First-principles data

| compound | symmetry | functional | density [g/cm3] | decomposition energy ΔEd (compound minus competing phases) [meV/atom] | cohesive energy [eV atom⁻¹] |
|---|---|---|---|---|---|
| HfCuRbS₃ | Cmcm, orthorhombic | r2SCAN meta-GGA | 5.23 | -97 | 4.79 |